Simulation summary

With r2SCAN+rVV10, we obtain for Zr2TiSe6 (C2/m) a G of 24.1 GPa, a Young's modulus E of 58.8 GPa, a Poisson's ratio (μ) of 0.22, a volumetric mass density of 5.30 g/cm3, a hydrostatic bulk modulus of 29.5 GPa and a universal anisotropic index of 3.3.